DFT results

ordered Hf₀.₅Zr₀.₅O₂ (No. 4), substitutional In impurity at the Zr site (In_{Zr}), ordered alloy
functional: r²SCAN with HSE06 band edges + a polaron self-interaction correction
remark: a charge may not be stable; such peaks were too low in GaN; this method missed its lab check on levels
vertical emission energy for radiative electron capture by the 0 state: 3.80 eV

gas-phase ion-pair formation e⁻ + As(OMe)3 → As(OMe)2⁺ + OCH3⁻ + e⁻
functional: B2GP-PLYP-D3(BJ)//ωB97X-D3(BJ)
remark: not checked against measurements
thermochemical reaction threshold ΔE(0 K): 8.67 eV

gas-phase dissociative ionization e⁻ + MoCl(PMe3) → MoCl + PMe3⁺ + 2 e⁻
functional: r²SCAN-D4//ωB97X-D3(BJ)
remark: not checked against measurements
thermochemical reaction threshold ΔE(0 K): 9.22 eV

an SnS-type monolayer of SnS, at +2% biaxial strain, relaxed from a polar start
functional: DFT-PBEsol
remark: not checked against measurements
armchair component of the 2D stress (tension taken as positive): 0.84 N/m
2D normal stress along the zigzag axis (tension positive, compression negative): 1.22 N/m